First-principles data

Crystal; System; Method; Remark; Result
C–Sb pair (neutral atoms, isolated); lowest electronic state found, relative to the separated-atom limit; scalar-relativistic LDA; not checked against measurements; "interaction energy (0.2 Å apart) 5864.6 eV; interaction energy (0.25 Å apart) 3653.9 eV; interaction energy (0.3 Å apart) 2397.1 eV; interaction energy (0.35 Å apart) 1654.6 eV; interaction energy (0.4 Å apart) 1192.4 eV; interaction energy (0.45 Å apart) 880.8 eV"
Rh–Au pair (neutral atoms, isolated); lowest electronic state found, relative to the separated-atom limit; scalar-relativistic LDA; not checked against measurements; "interaction energy (0.9 Å apart) 431.7 eV; interaction energy (1 Å apart) 264.4 eV; interaction energy (1.1 Å apart) 165.5 eV; interaction energy (1.2 Å apart) 105.1 eV; interaction energy (1.3 Å apart) 66.36 eV; interaction energy (1.4 Å apart) 41.32 eV"